Calculated properties

According to DFT (PBEsol), orthorhombic MgGa2SnN4 (No. 25) (remark: doubtful: two programs disagree under PBEsol) has a heat of formation of -0.3 eV atom⁻¹.

According to vdW-DF2, triclinic FeTeCl7 (No. 1) (remark: doubtful: it includes the strain energy of another functional's geometry) has a heat of formation of -0.9 eV atom⁻¹.

According to DFT (LDA), orthorhombic SbGaO3 (No. 62) (remark: doubtful: it includes the strain energy of another functional's geometry) has a heat of formation of -1.7 eV atom⁻¹.

According to DFT (PBEsol), A15 V3Ir has a heat of formation of -0.5 eV atom⁻¹.

According to BEEF-vdW, tetragonal Ta4VMn5 (No. 123) (remark: doubtful: it includes the strain energy of another functional's geometry) has a heat of formation of -0.3 eV atom⁻¹.

At the RPA@r2SCAN level, tetragonal YZr2N3 (No. 139) shows a heat of formation of -1.8 eV atom⁻¹.

At the PET-OMat-S (machine-learned potential) level, hexagonal Pd2Ge3 (No. 194) shows a heat of formation of -0.3 eV atom⁻¹.

At the RPA@r2SCAN level, tetragonal Mo4TaN4 (No. 87) shows a heat of formation of -0.4 eV atom⁻¹.

According to MACE-MPA-0 (machine-learned potential), monoclinic Y2CoIr2Rh (No. 12) has a heat of formation of -0.7 eV atom⁻¹.

According to DFT (PBEsol), hexagonal LaPtPdIn (No. 186) has a heat of formation of -0.9 eV atom⁻¹.

At the PET-OMat-S (machine-learned potential) level, ZnCu2Al2Se6 (P1) shows a heat of formation of -0.5 eV atom⁻¹.

According to DFT (LDA), tetragonal Sr2CdO3 (No. 139) (remark: doubtful: it includes the strain energy of another functional's geometry) has a heat of formation of -2.4 eV atom⁻¹.

According to DFT (r2SCAN), tetragonal HfTiMoCo (No. 99) (remark: doubtful: it includes the strain energy of another functional's geometry) has a heat of formation of -0.2 eV atom⁻¹.

At the DFT (r2SCAN) level, rhombohedral Nb3Ru4Zn (No. 166) shows a heat of formation of -0.4 eV atom⁻¹.

At the DFT (r2SCAN) level, RuNiAu5Al (Pmm2) shows a heat of formation of 0.1 eV atom⁻¹.

According to rVV10, monoclinic Sn2PtS4Se2 (No. 12) has a heat of formation of -0.5 eV atom⁻¹.

At the DFT (r2SCAN) level, monoclinic La4CoAg2 (No. 12) (remark: doubtful: it includes the strain energy of another functional's geometry) shows a heat of formation of -0.1 eV atom⁻¹.

At the DFT (r2SCAN) level, trigonal Ga2In4As3Sb3 (No. 156) shows a heat of formation of -0.2 eV atom⁻¹.

At the rSCAN level, monoclinic HfPt2Se6 (No. 12) (remark: doubtful: it includes the strain energy of another functional's geometry) shows a heat of formation of -0.8 eV atom⁻¹.

According to PET-OMat-S (machine-learned potential), orthorhombic Zr2Rh4NiPd (No. 65) has a heat of formation of -0.7 eV atom⁻¹.

According to r2SCAN+D4, monoclinic Cu3AgCd2Si2Se4Te4 (No. 5) (remark: doubtful: it includes the strain energy of another functional's geometry) has a heat of formation of -0.3 eV atom⁻¹.

According to PET-OMat-S (machine-learned potential), hexagonal Nb3Hf3GeSi2 (No. 189) has a heat of formation of -0.5 eV atom⁻¹.

According to r2SCAN-L, orthorhombic AgGe2P3 (No. 44) has a heat of formation of 0.0 eV atom⁻¹.

At the DFT (LDA) level, orthorhombic PbZn3S2Se2 (No. 25) shows a heat of formation of -0.6 eV atom⁻¹.

At the DFT (PBEsol) level, tetragonal LaRhNiSnSb (No. 129) shows a heat of formation of -0.8 eV atom⁻¹.

At the DFT (PBEsol) level, orthorhombic WAu5 (No. 65) shows a heat of formation of 0.3 eV atom⁻¹.

According to PET-OMat-S+D3(BJ) (machine-learned potential), trigonal Sr2TeI2 (No. 164) has a heat of formation of -1.9 eV atom⁻¹.

According to DFT (PBEsol), orthorhombic WMn2InB4 (No. 47) has a heat of formation of -0.3 eV atom⁻¹.

According to DFT (r2SCAN), rhombohedral LiIrSn2O6 (No. 146) has a heat of formation of -1.6 eV atom⁻¹.

According to hybrid DFT (HSE06), Ti4AgAl5 (P4/mmm) (remark: doubtful: it includes the strain energy of another functional's geometry) has a heat of formation of -0.4 eV atom⁻¹.

At the vdW-DF-cx level, Re3Ge (I4/mmm) (remark: doubtful: it includes the strain energy of another functional's geometry) shows a heat of formation of 0.4 eV atom⁻¹.

At the mBEEF level, Pt3SSe3Te2 (Cm) (remark: doubtful: it includes the strain energy of another functional's geometry) shows a heat of formation of -0.4 eV atom⁻¹.